Calculations on a neutral Sr vacancy in Sr2Mg4Sn3Bi [P-4m2] (30-atom cell) with r2SCAN meta-GGA yield a density of states within about 0.4 eV of the Fermi level of 0.267 states/eV per atom.
With HSE12s, we obtain for a Ta substitutional on Hf (Ta_Hf) (9-fold site) in monoclinic Hf3CuGa3 [C2/m] (1 out of 18) a density of states within about 0.4 eV of the Fermi level of 0.449 states/eV per atom.
With DFT (PBEsol), we obtain for an O substitutional on P (O_P) (site 2 of 6) in trigonal GaB5P6 [P3m1] (dopant: O, 5.56%) a density of states within about 0.4 eV of the Fermi level of 0.096 states/eV per atom.
Calculations on a Cl substitutional on O (Cl_O) (site 1 of 4) in orthorhombic Bi2Fe4O9 [Pbam] (1 out of 18) with PBEsol+DMFT (remark: not the ground state) yield a largest lasting moment of a d shell in the paramagnet of 4.727 μB and a largest instantaneous moment of a d shell of 4.752 μB.
With HSE06 hybrid DFT, we obtain for a Sn substitutional on Ga (Sn_Ga) in hexagonal Sc3GaO [P6_3/mmc] (1 out of 6) a density of states within about 0.4 eV of the Fermi level of 0.657 states/eV per atom.
Calculations on the (11-20) surface of Sb4Te3 [R-3m] (8.6 Å film) with BEEF-vdW yield an ionization potential of 4.7 eV.
With r2SCAN meta-GGA, we obtain for the (0001) surface of Ta2W3 [R-3m] (13.9 Å film) a surface energy of 4.2 J/m².
With HSE06 hybrid DFT, we obtain for the (010) surface of BeCdHgTe3 [Cm] (6.5 Å film) an electron affinity of 3.5 eV.
Calculations on the cubic YbPb3 (111) surface [Pm-3m] (8.3 Å thick layer) with r2SCAN meta-GGA (remark: doubtful) yield a distance between the film's outermost nuclei of 5.714 Å and a shortest distance between two atoms of 3.300 Å.
With DFT-LDA, we obtain for the (100) surface of Ba2SnBi2 [Cmc21] (9.4 Å film) an ionization potential of 3.3 eV.
Calculations on a Mn substitutional on Bi (Mn_Bi) in rhombohedral Bi2Te3 [R-3m] (1 out of 14) with r2SCAN+D3(BJ) yield a net spin moment of the cell of 4 μB and a largest spin moment on one atom of 4.339 μB.
Calculations on a Mg substitutional on Sn (Mg_Sn) (4-fold site) in orthorhombic ordered LaPd2Sn1.5Ge0.5 [C222] (1 out of 9) with DFT (PBEsol) yield a density of states within about 0.4 eV of the Fermi level of 0.576 states/eV per atom.
With r2SCAN+rVV10, we obtain for orthorhombic Pt6Ir4AlCo [Amm2] (remark: not the ground state) a density of states within about 0.4 eV of the Fermi level of 0.977 states/eV per atom, a spin polarisation near the Fermi level of -5.36 % and a largest spin moment on one atom of 2.176 μB.
Calculations on tetragonal CaCu2Zn2 [I4/mmm] with r2SCAN meta-GGA yield a lattice constant a of 4.149 Å, a lattice constant c of 20.14 Å, a density of 5.707 g/cm³, a mean distance to the nearest neighbour of 2.581 Å and a shortest distance between two atoms of 2.423 Å.
Calculations on Sr5CaSn10 [Amm2] with SevenNet-0 (machine-learned potential) yield a shear modulus (Hill average) of 7.52 GPa, a Young's modulus (Hill average) of 20.71 GPa, a highest zone-centre vibration of the computed cell of 130.4 cm⁻¹, an energy of mixing from Sr3Sn5 and Ca3Sn5 in the Cmcm structure of 2.101 meV/atom, a Poisson's ratio (Hill average) of 0.377 and a longitudinal speed of sound in a polycrystal of 2.637 km/s.
Calculations on the cubic MgLaAgIn (110) surface [F-43m] (5.1 Å thick layer) with r2SCAN+SOC yield a density of states within about 0.2 eV of the Fermi level of 0.993 states/eV per atom.